First-principles data

Task: estimate the PBEsol (partly with r²SCAN force constants) + T-matrix and Boltzmann transport result for Zr_Ga in indium gallium zinc oxide (R3m, rhombohedral) (modeled as ordered, q = +1 defects at 1E20/cm³, 300 K, single-mode relaxation-time approximation, no phonon scattering by electrons or holes) (remark: the same calculation in r2SCAN missed its lab check on dopants that give free carriers; the defect's scattering is probably a little low; the real, disordered material conducts heat much less well).
Answer: cutoff phonon mean free path for 50% accumulation of κ_lat 180 nm